Calculated properties

Calculations on Ba1 O4 Sr3 (No. 65) with r²SCAN yield an electron density-of-states effective mass of 0.67 m_e, an effective DOS Nc (T = 300 K) of 1.4e+19 cm^-3, an energy distance from the lowest conduction band to the next of 0.09 eV, an effective mass (holes) of 1.6 m_e, a DOS effective mass m*_DOS (holes) of 3.1 m_e and a valence-band effective DOS at room temperature of 1.4e+20 cm^-3.
Calculations on In1 Nb1 O6 Sr2 (No. 12) with r²SCAN yield an electron density-of-states effective mass of 0.83 m_e, an effective DOS Nc (T = 300 K) of 1.9e+19 cm^-3, an energy distance from the lowest conduction band to the next of 0.10 eV, an effective mass (holes) of 2.5 m_e, a DOS effective mass m*_DOS (holes) of 6.1 m_e and a valence-band effective DOS at room temperature of 3.8e+20 cm^-3.